a-InGaZnO<sub>4</sub> (cooling rate 270 K/ps), O atom (bonded to 3 In; 2.93 Å from the defect) at an O vacancy holding two H (charge +2; as one H on metal and a hydroxyl; the missing O was bonded to 1 In, 1 Ga and 2 Zn; nearest metals Ga at 1.8 Å, In at 2.1 Å, Zn at 2.4 Å, Zn at 2.5 Å and In at 3.5 Å); HSE06 on r2SCAN geometries (remark: such values missed their lab check; a learned potential made the glass); ¹⁷O QCC (C_Q): 5.03 MHz